DFT results

Crystal	Space group	System	Theory	Remark	Top optical phonon [cm-1]
Bi2Se3	-	2D sheet	DFT-PBE	without LO-TO splitting	179
Hg2SnS3	Immm, no. 71	-	PET-MAD-S 1.6 (machine-learned potential)	without LO-TO splitting	227